First-principles data

crystal & space group & system & theory & calculated band gap [eV] \\
\hline
ordered Cd$_{0.5}$Zn$_{0.5}$Te & P3m1 & ε$_{biax}$ = -0.8% in the (0001) plane & HSE06@PBE & 1.6 \\
MgSn3O4 & Pmm2 & at 4.5 GPa & r2SCAN & 0.3 \\